First-principles data

At the HSE06 on r2SCAN geometries level, an In atom (bonded to 6 O; 3.74 Å from the defect) at interstitial H (charge -1; as H on metal; nearest metals In at 1.8 Å, Ga at 2.1 Å, In at 2.7 Å, In at 2.9 Å and In at 3.3 Å) in amorphous In-Ga oxide (In:Ga = 3:1) (remark: such values missed their lab check, which had only other elements; a learned potential made the glass; usually not the lowest form at this charge; the sign means little, as η is near 1) shows a quadrupole coupling C_Q of ¹¹⁵In of -120 MHz.
According to r2SCAN+rVV10, the reaction H(surface) + 1/2 F2(g) → F(surface) + 1/2 H2(g) on partially F-substituted Ge(100)-(2×1):H (one H per dimer atom, 3.1 H nm⁻² exchanged for F) (1.28 nm² supercell) (remark: this method missed its lab check on metals) has a mean reaction energy (from zero up to this coverage) of -3.18 eV.
At the RPBE on r2SCAN geometries level, interstitial Pd in TiTaN2 in I41/amd (an ordered alloy) (remark: not checked against measurements) shows a solution energy (against bulk Pd) of 8.38 eV.
At the r2SCAN level, the Te(As)-Be(Ga) associate in CuAu-I ordered In₀.₅Ga₀.₅As in P-4m2 (net charge 0 e, In/Ga ordering on alternate (001) planes, unlike the near-random real alloy) (remark: such values missed their lab check; one k-point can split like atoms by about 0.3 eV) shows an initial-state As 3d binding-energy shift from the perfect crystal (mean over 2 atoms 2.9 Å from the defect's centre) of -0.23 eV, an initial-state As 3d binding-energy shift from the perfect crystal (one atom 3.0 Å from the defect's centre) of -0.24 eV, an initial-state As 3d binding-energy shift from the perfect crystal (mean over 2 atoms 4.3 Å from the defect's centre) of 0.05 eV and an initial-state As 3d binding-energy shift from the perfect crystal (one atom 5.6 Å from the defect's centre) of 0.09 eV.
At the r2SCAN+rVV10 level, a short-circuited Pt(111)/Hf₀.₅Zr₀.₅O₂(111)/Pt(111) capacitor with the film in the ferroelectric Pca2_1 phase (6 cation planes thick, ordered alloy, fcc Pt strained to fit the film, abrupt single-domain model, polarization counted from cubic fluorite, with Si in place of all the outermost cations at its top interface, polarized toward the top interface) (remark: not checked against measurements; an electrode reconstructed; rough, as the potential in the film isn't linear) shows an out-of-plane electric field in the film (negative if it opposes the polarization) of -2.6 MV/cm.
At the RPBE+D4 level, Pt solute at the Cu(111)∥BLG coincidence-lattice interface (one solute atom in 0.66 nm², cells matched 12:13 at the surfaces, in-plane twist 16.1°, graphene strains -1.5% and -1.5%) (remark: the same calculation in r2SCAN missed its lab check; an idealized interface, with no sites tried inside the graphene) shows a Rice-Wang change in the work of separation per solute atom (negative if embrittling) (solute on the graphene fracture surface) of 5.03 eV.
At the r2SCAN+rVV10 level, the band of the O-H stretch of OH bonded to Ga and In (mixed with the O-H stretch of OH bonded to two Zn; one mode per cell) at the reacting site after the step O-H* + O-SiH3* → (O)2SiH2* + H2 (earlier: SiH3(NiPr2) binds at O-H and loses NiPr2 as HNiPr2) on amorphous InGaZnO₄ surface with 6.9 OH groups per nm² (1.2 nm² surface cell) (remark: such values missed their lab check in r2SCAN+rVV10; one small patch, and a learned potential made the glass; the product may have lower forms) shows a harmonic wavenumber of 3768 cm-1, an anharmonic wavenumber (Morse estimate) of 3581 cm-1 and a harmonic wavenumber with D in place of H of 2743 cm-1.
At the harmonic transition-state theory on optB88-vdW//rev-vdW-DF2 level, H loss from adsorbed AlH(CH₃)₂ to give Al(CH₃)₂* and H* on the Al/Ir termination of IrAl(110) after preadsorption of 2.9 PF₃/nm² (supercell area of 1.02 nm²) (remark: the same calculation in rev-vdW-DF2 missed its lab check on clean surfaces' barriers; no saddle, as the path falls straight to the products) shows a log10 of the reaction probability per collision from the gas (300 °C, if the layer doesn't block it) of 0.0.